First-principles data

Cs2SeF2BrCl3 (Fmm2) / PET-MAD-S 1.6 (machine-learned potential) / ΔH_f -1.68 eV atom⁻¹
Pt2SiGe (Pmc21) / PBEsol / polycrystalline longitudinal sound velocity 4.479 km/s / aggregate shear-wave velocity V_S 2.212 km/s / θ_D^el 296.1 K
Sc2TiGeN (P4/mmm), same cell size and shape as Sc2TiSnN / r2SCAN / density of states within about 0.2 eV of the Fermi energy 0.575 states/eV per atom / spin polarization ratio near the Fermi energy 0.46 % / maximum atom-resolved spin moment 0.824 μB
Ag4Zn2InGa (Cmmm) / r2SCAN / a-axis length 5.827 Å / lattice constant b 7.905 Å / cell length c 5.917 Å / calculated density 9.099 g/cc / avg. NN distance r_NN 2.857 Å
CsYHgBr6 (P312) / LDA (remark: doubtful: it relaxed to a cell whose proportions differ from the given one's by over 8%; without LO-TO splitting) / ω_max(Γ) 205 cm-1
MgAgAlTe3 (Cm) / PET-OMat-S (machine-learned potential) / ΔH_f -0.52 eV atom⁻¹
Ag3Cd2BiO6 (C2/m), (010) plane strained biaxially by -3%, remaining dimensions unchanged / MACE-MPA-0 (machine-learned potential) (remark: without LO-TO splitting) / ω_max(Γ) 566 cm-1
In4Ga2P3As3 (P3m1) / LDA / ΔH_f -0.23 eV atom⁻¹
BaRaCaSeO6 (F-43m) / PBEsol+D3(BJ) / B_0 128 GPa
MgRh3B (P63/mmc) / PBEsol / minimum optical phonon frequency ω_min at the Γ point (imaginary modes negative) 65.60 cm-1 / ab-plane electron-phonon resistivity at 300 K 36.16 μΩ cm / phonon-limited resistivity along the c axis at 300 K 20.51 μΩ cm / EPC constant λ 0.446 / electronic mean free path ℓ at 300 K 3.594 nm
Cs2Li3At5 (C2/m), ε_biax = +1.2% in the (100) plane / PBEsol (remark: without LO-TO splitting) / ω_max(Γ) 293 cm-1
Rb2PdS2 (Immm), +1% uniaxial strain along [100] / PBEsol / mean atomic volume 25.7 Å³/atom